According to r2SCAN+rVV10, a free-standing (101) film of 4 cation layers cut from anatase (I41/amd) TiO2 (2×1 cell, with 2 H2O taken up on each face per 39 Å² cell) (remark: not checked against measurements) has a surface stress f along the 7.55 Å cell axis (f > 0 for tension) of 2.53 N/m, a surface stress in the in-plane direction orthogonal to the 7.55 Å edge of the surface cell (positive values tensile) of 2.71 N/m and an absolute off-diagonal component of the surface stress tensor, with one axis along the 7.55 Å cell edge of 0.16 N/m.